Simulation summary

## a-InGaZnO4 (cooling rate 270 K/ps), In atom (bonded to 5 O; to 6 O without the defect; 2.66 Å from the defect) at an O vacancy holding one H (charge -1; as H on metal; the missing O was bonded to 2 In, 1 Ga and 1 Zn; nearest metals In at 1.9 Å, Ga at 1.9 Å, Zn at 2.0 Å, In at 2.7 Å and Ga at 3.6 Å)
LAK on r2SCAN geometries results
remark: such values missed their lab check, which had only other elements; a learned potential made the glass; it may ionize in a larger cell; metals trap two of the electrons, and in HSE06 such forms are almost never as stable as charge +1
quadrupole coupling C_Q of ¹¹⁵In: -141 MHz